At the HSE level, Ta2AlC MAX phase (P63/mmc) (-1% biaxial strain in the (11-20) plane) shows a volume of 14 Å³ per atom. At the LDA level, orthorhombic RbK2F3 (Immm) shows a volume of 19 Å³ per atom.